r²SCAN run on ZrGaO4 (No. 2) finished: largest local moment = 0.50 μB, net magnetization = 0.00 T, E(lowest non-FM order) − E(FM) = -53 meV per magnetic atom
r²SCAN+DMFT at 600 K with a fixed double counting, paramagnetic run on ZnPd2Ni (No. 123), double counting: fixed, bands: r2scan, kelvin: 600 finished: band gap of the paramagnetic state from DMFT = 0.0 eV, max. long-lived local moment m_z (DMFT, PM phase) = 0.55 μB, largest DMFT instantaneous local moment m_inst along the spin quantisation axis = 1.00 μB